DFT results

umangite (Cu$_3$Se$_2$), (100) surface, 6.4 Å thick layer
functional: optB88-vdW
density of states within about 0.2 eV of the Fermi level: 0.778 states/eV per atom

Se4 Ti1 Zr1 (space group P2/m), two-dimensional crystal, thickness 1 layer
functional: r2SCAN+SOC
remark: doubtful
density of states within about 0.2 eV of the Fermi level: 0.103 states/eV per atom